RuIrGeSi (space group P4mm), +1% biaxial strain in the (001) plane, other dimensions held; DFT-PBEsol; mean distance to the nearest neighbour 2.552 Å; shortest distance from Ru to its first shell of neighbours 2.502 Å; longest distance from Ru to its first shell of neighbours 2.928 Å
SeTe4Zn5 (space group #44), (001) in-plane biaxial strain of +2.25%, no out-of-plane cell relaxation; DFT-r2SCAN; mean distance to the nearest neighbour 2.610 Å; shortest distance from Zn to its first shell of neighbours 2.504 Å; longest distance from Zn to its first shell of neighbours 2.698 Å
A15 GaV3, [001]–[110] shear strain: +1.8%; DFT-PBE; mean distance to the nearest neighbour 2.464 Å; shortest distance from V to its first shell of neighbours 2.394 Å; longest distance from V to its first shell of neighbours 2.987 Å
ZrH2 (space group Fm-3m), on the lattice of TiH2; DFT-PBE; mean distance to the nearest neighbour 1.915 Å; mean distance from the Zr site to its 8 nearest neighbours 1.915 Å
PtPdTe4 (space group P21/c), +2.4% uniaxial strain along [001], other dimensions held; DFT-r2SCAN; mean distance to the nearest neighbour 2.745 Å; shortest distance from Te to its first shell of neighbours 2.736 Å; longest distance from Te to its first shell of neighbours 3.064 Å
Al2SeS (space group P-3m1), on the lattice of Ga2SeS; PBE+D3(BJ); mean distance to the nearest neighbour 2.392 Å; mean distance from the Al site to its 4 nearest neighbours 2.433 Å
GaSe, 2D form; DFT-PBE; mean distance to the nearest neighbour 2.480 Å; height between the outermost atoms 5.313 Å; lattice constant a 3.822 Å; lattice constant b 22.53 Å; mean distance from the Se site to its 3 nearest neighbours 2.508 Å
ScInSb2Te6, sheet; DFT-PBEsol; mean distance to the nearest neighbour 2.900 Å; height between the outermost atoms 7.246 Å; lattice constant a 4.184 Å; lattice constant b 7.334 Å; mean distance from the Sc site to its 6 nearest neighbours 2.926 Å
In4GaScN6 (space group Cm), on the lattice of In4GaAlN6; DFT-r2SCAN; mean distance to the nearest neighbour 2.021 Å; mean distance from the Sc site to its 4 nearest neighbours 2.057 Å
OSn (space group #31), +2% axial strain along [001] at fixed cross-section; PBE+D3(BJ); mean distance to the nearest neighbour 2.147 Å; shortest distance from O to its first shell of neighbours 2.147 Å; longest distance from O to its first shell of neighbours 2.160 Å
O4SiSn (space group #4), +4.5% axial strain along [010] at fixed cross-section; DFT-PBE; mean distance to the nearest neighbour 1.744 Å; shortest distance from O to its first shell of neighbours 1.630 Å; longest distance from O to its first shell of neighbours 1.986 Å
Co5Fe9Ni2 (space group #123), -3.6% axial strain along [100] at fixed cross-section; DFT-PBEsol; mean distance to the nearest neighbour 2.395 Å; shortest distance from Fe to its first shell of neighbours 2.391 Å; longest distance from Fe to its first shell of neighbours 2.407 Å